Computed values

bare Al(111), ordered monolayer of the thiol C10H5F17S (R-SH → RS* + ½ H2, R = 1H,1H,2H,2H-perfluorodecyl), 2.42 molecules per nm², 1 per cell; optB88-vdW on rev-vdW-DF2 geometries (remark: not checked against measurements; noisy by about 0.05 eV); bare-surface work function Φ0 4.21 eV
adsorbate-free Cu(110) surface, ordered monolayer of the thiol C6H6S (R-SH → RS* + ½ H2, R = phenyl), Γ = 4.46 molecules nm⁻², 2/cell; r²SCAN+rVV10 on rev-vdW-DF2 geometries (remark: not checked against measurements); bare-surface work function Φ0 4.55 eV
adsorbate-free Ti(0001) surface, ordered monolayer of the phosphonic acid C10H6F17O3P (R-PO(OH)2 → RPO3H* + ½ H2, R = 1H,1H,2H,2H-perfluorodecyl), Γ = 3.37 molecules nm⁻², 1/cell; rev-vdW-DF2 (remark: not checked against measurements; r2SCAN+rVV10's magnetism here may be an artefact); bare-surface work function Φ0 4.59 eV